Calculated properties

filled skutterudite EuRu4P12 was studied in HSE06, where its calculated band gap equals 0.00 eV.